Calculated properties

Formula & Case & Method & Remark & Intensity-weighted mean harmonic frequency [cm^-1] \\
\hline
α-cristobalite SiO2(101) with a single-silanol density of 4.9 nm⁻² & band of the skeletal bend at C bonded to three C and Hf (mixed with the skeletal bend at CH bonded to two C and Hf; 2 modes per cell) at the reacting site after the step O-H* + Hf(MeCp)2Me(OMe) → O-Hf(MeCp)2Me* + MeOH, A_cell = 1.6 nm² & rev-vdW-DF2 & such values missed their lab check in r2SCAN+rVV10; the product may have lower forms & 609 \\